DFT results

| Crystal | Space group | Theory | Remark | Ratio of bulk modulus to shear modulus | Compressional wave velocity [km/s] | S-wave velocity V_S [km/s] | Mean sound velocity v_m [km/s] | θ_D [K] | Lower limit of lattice thermal conductivity [W/mK] |
|---|---|---|---|---|---|---|---|---|---|
| Rb2U2O7 | P21/c | r2SCAN | - | 1.86 | 4.15 | 2.32 | 2.59 | 295 | 0.72 |
| NbV2Mo2 | R-3m, no. 166 | r2SCAN | metallic, and in good metals electrons carry most of the heat | 2.90 | 6.11 | 2.97 | 3.34 | 402 | 1.1 |
| Cu3Cr8SnS16 | R3m | r2SCAN | metallic, and in good metals electrons carry most of the heat | 2.41 | 5.92 | 3.06 | 3.43 | 391 | 0.98 |
| C11H13FN2O5 | P-1, no. 2 | r²SCAN+rVV10 | - | 2.11 | 4.34 | 2.34 | 2.61 | 380 | 1.2 |
| BaCuPS4 | I-4, no. 82 | r²SCAN+rVV10 | - | 3.43 | 3.95 | 1.81 | 2.04 | 206 | 0.48 |
| ferric selenite (Fe2(SeO3)3) | P63/m, no. 176 | r²SCAN+U | - | 1.68 | 3.70 | 2.13 | 2.37 | 290 | 0.75 |
| YMnFeGe2 | I-4m2, no. 119 | r2SCAN | metallic, and in good metals electrons carry most of the heat | 1.49 | 5.24 | 3.12 | 3.45 | 398 | 0.96 |
| CaFePdGe2 | I-4m2 | r2SCAN | metallic, and in good metals electrons carry most of the heat | 2.15 | 4.82 | 2.58 | 2.88 | 327 | 0.80 |
| Ti2NbZnC | P4/mmm | r2SCAN | metallic, and in good metals electrons carry most of the heat | 1.94 | 6.93 | 3.83 | 4.27 | 519 | 1.4 |
| Fe2RhAu | P4/mmm, no. 123 | r2SCAN | metallic, and in good metals electrons carry most of the heat | 2.56 | 4.84 | 2.45 | 2.75 | 339 | 0.93 |
| La2Pt3 | Immm, no. 71 | r2SCAN | metallic, and in good metals electrons carry most of the heat | 4.07 | 3.40 | 1.46 | 1.65 | 173 | 0.43 |
| Mg3W2Al18 | Fd-3m, no. 227 | r2SCAN | metallic, and in good metals electrons carry most of the heat | 1.49 | 6.92 | 4.12 | 4.56 | 530 | 1.3 |